{"compound": "antiperovskite Sc3InN", "space_group": "Pm-3m", "system": "(100) surface", "method": "RPBE", "DFT-RPBE adsorption energy E_ads of H [eV]": -0.75}
{"compound": "ZrCuSn₂", "space_group": "P4/nmm", "system": "(112) slab, slab: large", "method": "RPBE", "DFT-RPBE adsorption energy E_ads of H [eV]": -0.334}
{"compound": "Gd3Mg3In2Pb", "space_group": "P-62m", "system": "(11-21) surface", "method": "RPBE", "DFT-RPBE adsorption energy E_ads of H [eV]": -0.77, "E_ads of OH (RPBE) [eV]": -2.15, "E_ads(H) − E_ads(OH) (RPBE) [eV]": 1.38}
{"compound": "Zn2TeS", "space_group": "I-42d", "method": "RPBE", "DFT-RPBE adsorption energy E_ads of H [eV]": 1.38}
{"compound": "Pd₁₃Ge₂", "space_group": "P-1", "method": "RPBE", "DFT-RPBE adsorption energy E_ads of H [eV]": -0.50}
{"compound": "MgZn₃Se₄", "space_group": "I-42m", "system": "(102) slab", "method": "RPBE", "DFT-RPBE adsorption energy E_ads of H [eV]": 1.89}
{"compound": "CuZnAuSiTeSe₂S", "space_group": "P2₁", "system": "(100) slab", "method": "RPBE", "DFT-RPBE adsorption energy E_ads of H [eV]": 0.96}
{"compound": "V₂Pt₃", "space_group": "Immm", "system": "(101) slab, slab: large", "method": "RPBE", "DFT-RPBE adsorption energy E_ads of H [eV]": -0.45, "DFT-RPBE adsorption energy E_ads of S [eV]": -2.159, "difference in energy of adsorption (H minus S) at the GGA-RPBE level [eV]": 1.71}